First-principles data

formula, symmetry, method, volume per atom [Å³/atom]
Bi₂GeO₄(SO₄), I4̄, hybrid DFT (HSE06), 12
KSrRh₃PtBi₄, Pm, r²SCAN+rVV10, 24
ScCrTa₂O₈, Imm2, hybrid DFT (HSE06), 11
HgIn2SnP4, I-42m, r²SCAN+rVV10, 25
Mg₃In₂Te₄, P3̄m1, r²SCAN+rVV10, 33
SbB₄As₃O₁₆, I4̄, r²SCAN0, 12
LiTl₁₁Pa₄F₃₂, Imm2, PBE0, 20
Ba3PtSe, P3m1, r²SCAN+rVV10, 41